PdIrSc₂ (#225) was studied in DFT (PBE), where its atomic volume equals 17.4 A^3/atom.
Within r²SCAN linear response, Monte Carlo, Fe₂Se₅ (#35) is found to have a Néel temperature from linear-response theory of 462 K.
HfCdO₃ (#161) was studied in HSE06 hybrid DFT, where its atomic volume equals 12.8 A^3/atom.
Ga₂RhU (#63) was studied in r2SCAN meta-GGA (remark: the magnetic order is undecided), where its maximum local moment m_max equals 2.06 μB, its spontaneous magnetization equals 0.00 T, its magnitude of the spin polarization at the Fermi level equals 0.0 % and its energy change from FM to the most stable non-FM ordering equals -1 meV per magnetic atom.
Within DFT (PBE), ScNbGa (I4/mmm) is found to have a calculated band gap E_g of 0.00 eV.
Fe₆Li₄O₁₁ (#5) was studied in r2SCAN meta-GGA, where its energy change from FM to the most stable non-FM ordering equals -438 meV per magnetic atom.
Within r2SCAN meta-GGA, Mn₂La₂O₂S₃ (#119) is found to have a maximum local moment m_max of 4.11 μB, a spontaneous magnetization of 0.00 T and an energy change from FM to the most stable non-FM ordering of -159 meV per magnetic atom.
anti-Ruddlesden-Popper Ca4Sb2O (I4/mmm) was studied in r²SCAN+rVV10, where its heat of formation equals -1.88 eV per atom.